formula & symmetry & case & theory & result \\
\hline
NiSi$_{2}$Ti & Pmmn, #59 & (100) surface, d$_{slab}$ = 5.8 Å & PBEsol & DOS within ~0.2 eV of E$_{F}$ 0.543 states/eV per atom \\
InNi$_{4}$Sb & P$\bar{6}$m2, #187 & (11$\bar{2}$0) surface, d$_{slab}$ = 6.3 Å & vdW-DF-cx & DOS within ~0.2 eV of E$_{F}$ 0.841 states/eV per atom \\
HfN$_{3}$NbZr & Imm2, #44 & - & optB88-vdW & DOS within ~0.2 eV of E$_{F}$ 0.315 states/eV per atom \\
rock-salt InN & Fm-3m & (110) surface, 6.6 Å film & PBEsol & DOS within ~0.2 eV of E$_{F}$ 0.185 states/eV per atom \\
titanium monosilicide & Cmmm, #65 & (100) surface, d$_{slab}$ = 14.5 Å & PBEsol & DOS within ~0.2 eV of E$_{F}$ 0.664 states/eV per atom \\
D03 TaW$_{3}$ & - & - & PBEsol & DOS within ~0.2 eV of E$_{F}$ 0.388 states/eV per atom; avg. Fermi velocity v$_{F}$ 7.758 10⁵ m/s \\
AsP & - & (11$\bar{2}$0) slab, approximately 9 Å thick, with Si on the outermost As sites & revPBE & DOS within ~0.2 eV of E$_{F}$ 0.523 states/eV per atom \\
rutile VO2 & P42/mnm & (100) surface, 6.8 Å film & PBEsol & DOS within ~0.2 eV of E$_{F}$ 0.427 states/eV per atom; degree of spin polarisation around E$_{F}$ 76.78 %; maximum local spin moment 1.057 μ_B \\